glassy HfO2–Y2O3 (81.7 mol% HfO2, 18.3 mol% Y2O3) / r2SCAN+rVV10 (remark: a learned potential made the glass) / mass density (ρ): 8.374 g cm⁻³ / elastic modulus (E): 146 GPa / ⟨CN_cation⟩: 6.58 / avg. bond length: 2.178 Å / formation energy: -3.80 eV/atom
glassy Al2O3–HfO2–Ta2O5 (35.7 mol% Al2O3, 45 mol% HfO2, 19.4 mol% Ta2O5) / r2SCAN with HSE06's shift (remark: a learned potential made the glass) / calculated Tauc gap: 4.85 eV / n (λ = 633 nm): 1.943